Simulation summary

## amorphous InGaZnO4, O atom (bonded to 2 In and 2 Zn; 2.83 Å from the defect) at an O vacancy (charge 0; the missing O was bonded to 1 In, 1 Ga and 2 Zn; nearest metals Ga at 1.8 Å, In at 2.3 Å, Zn at 2.5 Å, Zn at 2.5 Å and Zn at 3.2 Å)
r2SCAN results
remark: such values missed their lab check; a learned potential made the glass
electric quadrupole coupling constant C_Q of the O-17 nucleus: -1.07 MHz
quadrupolar asymmetry: 0.43

## Si(100)-(2×1), with one F on each dimer atom, one impact of a neutral 5 eV Cl atom, incident along the normal, on a line that passes 1.31 Å from Si 2.5 Å below the top and 0.63 Å from Si 3.9 Å below the top, slab at 0 K, depths below the host's highest atom, negative above it
r2SCAN molecular dynamics results
remark: one trajectory, not a mean
depth z of the projectile 292.5 fs into the simulation: -1.52 Å